compound & symmetry & case & functional & remark & result \\
\hline
SiH$_{3}$Cl(ad) → SiH$_{2}$Cl(ad) + H(ad) on Ni/Si-terminated NiSi(111) precovered with 7.8 × 10¹⁴ Ni atoms/cm² & - & cell cross-section 1.16 nm^2 & harmonic transition-state theory on optB88-vdW//rev-vdW-DF2 & the same calculation in rev-vdW-DF2 missed its lab check on clean surfaces' barriers; the saddle is mainly another motion than the bond's breaking & log10 of the reaction probability per gas-surface collision at 300 °C 0.0 \\
β-Si$_{3}$N$_{4}$(10$\bar{1}$0) covered with NH$_{2}$ (4.5 nm⁻²) and NH (4.5 nm⁻²) & - & gain peak (mostly the N-H stretch of weakly hydrogen-bonded NH bonded to two Si; the 2nd highest in wavenumber of 3 such) in the infrared difference spectrum (after less before, reacting groups only, field normal to the surface, 20 cm-1 line width) of the step N-H* + HfCl4 → N-HfCl3* + HCl, supercell cross-section 1.3 nm² & r2SCAN+rVV10 & such values missed their lab check in r2SCAN+rVV10; the product may have lower forms & vibrational frequency in the harmonic approximation 3496 cm⁻¹ \\
α-quartz silicon dioxide & - & pair made of Sn incorporated on the Si sublattice and K in an interstitial position, charge +1, atom: K with 8 O at 2.43 to 2.97 Å and 4 Si at 2.96 to 3.10 Å, part of the defect & HSE06 ΔSCF on r2SCAN geometries & such values missed their lab check, which had only other elements & K 2p core-level binding energy shift relative to interstitial K in charge state +1 -0.14 eV \\
lone Ir adatom at a step of Pt(100) whose edge runs along a close-packed row & - & - & transition-state theory on r2SCAN+rVV10 & this method missed its lab check on barriers; the adatom is metastable, as it's lower once it enters or rearranges the surface; functionals disagree on its spin & hop frequency per pathway for crossing the descending step at 25 °C 2.5e-11 s⁻¹; hop frequency per pathway for crossing the descending step at 100 °C 1e-06 s⁻¹; hop frequency per pathway for crossing the descending step at 250 °C 0.19 s⁻¹; hop frequency per pathway for crossing the descending step at 400 °C 160 s⁻¹ \\
ruthenium monosilicide & Pm$\bar{3}$m, No. 221 & vacancy-mediated Os diffusion, solute Os substituted for Si plus an Si vacancy as the starting pair, whose minimum-energy configuration has Os on the Ru site, rich conditions bounded by the pure elements or by vacancies forming spontaneously, ignoring competing phases & r2SCAN meta-GGA & this method missed its lab check; may not be converged with the cell's size; diffusion in real samples may be far faster & Q with thermal equilibrium vacancies (Ru-rich limit) 1.58 eV; Q with thermal equilibrium vacancies (Si-rich limit) 1.85 eV \\
non-crystalline Ga-Zn oxide of metal composition Ga:Zn = 1:1 & - & Ga atom (bonded to 4 O; 3.79 Å from the defect) at an O vacancy holding one H (charge -1; as H on metal; the missing O was bonded to 2 Ga and 1 Zn; nearest metals Zn at 1.7 Å, Ga at 1.9 Å, Zn at 2.5 Å, Zn at 3.0 Å and Ga at 3.1 Å) & LAK on r2SCAN geometries & such values missed their lab check; a learned potential made the glass; metals trap two of the electrons; includes a lasting rearrangement of the glass; the sign means little, as η is near 1 & ⁷¹Ga QCC (C_Q) 18.2 MHz \\
gaseous CoF2 & - & name: cobalt difluoride & binary-encounter-Bethe (BEB) theory on G0W0 levels//ωB97X-D3(BJ) & not checked against measurements & total electron-impact ionization cross section at 12 eV 0.00505 Å²; total electron-impact ionization cross section at 15 eV 0.198 Å²; total electron-impact ionization cross section at 20 eV 1.24 Å²; total electron-impact ionization cross section at 30 eV 2.92 Å²; total electron-impact ionization cross section at 50 eV 4.69 Å²; total electron-impact ionization cross section at 70 eV 5.46 Å² \\
Ge:Mg (Fd-3m, 3.12 at.% substitutional, N_Mg = 1.4×10²¹ cm⁻³) & - & periodic dopants in charge state q = 0, undoped lattice parameters from r2SCAN, w/o SOC, CB edge taken as E$_{c}$(L) & LAK on r2SCAN geometries & not checked against measurements & ΔE$_{VBM}$ (doped minus undoped, host cores aligned) 0.351 eV; Bloch spectral weight of the VB edge 82 %; Mg-projected weight of the valence-band edge 2.1 %; CBM shift upon doping, with host-core alignment 0.136 eV; conduction-band-edge spectral weight after doping 82 %; magnesium character of the conduction band edge 0.2 % \\
cubic indium(III) oxide & - & Pb incorporated on the In sublattice, +1 charge state on the C2 indium site, excluding phonon scattering by free carriers & r2SCAN + T-matrix and Boltzmann transport & this method missed its lab check on dopants that give free carriers; the defect's scattering is probably a little low & number density of defects degrading the 300 K lattice thermal conductivity by 10% 1.3e+20 per cm³ \\
amorphous GeSe & - & one Ar atom, at one cell's lowest site, centred 2.75 Å from the nearest atom of the undisturbed glass, closest contact Ar to Ge 3.24 Å & rev-vdW-DF2 on r2SCAN+rVV10 geometries & not checked against measurements; a learned potential made the glass & solution energy (relative to the free gas, negative if bound) 0.33 eV \\
hydroxylated α-Al$_{2}$O$_{3}$(0001) surface with 5.1 terminal and 5.1 bridging OH groups per nm² & - & surface Al atom (bonded to 3 O, and to Cl of the adsorbate; 1.7 Å below the adsorbate-free surface's top heavy atom) beside reacted SiH2Cl2 (split into ClH3OSi (with OH from the slab, with no bond to the surface) and Cl (on Al)), surface coverage 0.73 nm⁻² & PBEsol ΔSCF on r2SCAN+rVV10 geometries & its lab check passed, but had no case like this; other products may be lower & Al 2p3/2 core-level shift with respect to the substrate line 0.13 eV \\
non-crystalline In-Ga oxide of metal composition In:Ga = 1:5 & - & Ga atom (bonded to 5 O at 1.89 to 1.98 Å), undefected host, quenched structure no. 4 & r2SCAN meta-GGA & such values missed their lab check; a learned potential made the glass & ⁷¹Ga QCC (C_Q) 26.0 MHz; electric-field-gradient (EFG) asymmetry η 0.55 \\
the gas-phase dissociative ionization e⁻ + Zr(OMe)4(NHMe2) → Zr(OMe)3(NHMe2) + OCH3⁺ (rearranged) + 2 e⁻ & - & - & PBE0-D3(BJ)//ωB97X-D3(BJ) & not checked against measurements & thermochemical onset at 0 K 11.97 eV \\
the reaction Ru(acac)2(CO)2* + O* → Ru(CH3C(O)CHC(CH2)O)(acac)(CO)2* + OH* on Ru(10-15) precovered with 5.9 O per nm² & - & 1.69 nm² cell, acac: acetylacetonate & r2SCAN+rVV10//rev-vdW-DF2 & the same calculation in rev-vdW-DF2 missed its lab check on clean surfaces' barriers; the layer rearranges into a higher form than its reference, and a lower one may exist; the search may have missed a lower arrangement of the layer; the clean surface's cell may differ in width & transition-state destabilization relative to the clean surface, both energies referenced to the gas (positive = less stable) 2.61 eV \\
first transition state (TS1) of Si–O bond cleavage by H2O, assisted by H$_{3}$PO$_{4}$, in the Si(OSiH$_{3}$)(OH)$_{2}$-OH cluster model of SiO$_{2}$ in water & - & 3 further explicit waters, etchant at 1 mol/L, associative path; at this point: Si-O forms and H transfer & ωB97M-V/SMD//B3LYP-D4 & - & WBI of the Si–O bond to the leaving group 0.50; net atomic charge of the silicon centre from intrinsic atomic orbitals 1.90 e; IAO partial charge of the leaving oxygen atom -0.78 e; Si-O Wiberg bond order (forming bond) 0.34 \\
vapor-phase conversion of IrH(PF$_{3}$)$_{3}$ into IrH$_{2}$(OH)(PF$_{3}$)$_{3}$ via H$_{2}$O oxidative addition & - & - & transition-state theory with Eckart tunneling on PW6B95-D3(BJ)//ωB97X-D3(BJ) & the same calculation in ωB97M-V missed its lab check on rates; may be far slower at low pressure & log10 of the bimolecular rate constant in cm³/(molecule·s) at 100 °C (high-pressure limit) -29.2; log10 of the bimolecular rate constant in cm³/(molecule·s) at 200 °C (high-pressure limit) -26.0; log10 of the bimolecular rate constant in cm³/(molecule·s) at 300 °C (high-pressure limit) -23.9; log10 of the bimolecular rate constant in cm³/(molecule·s) at 400 °C (high-pressure limit) -22.3 \\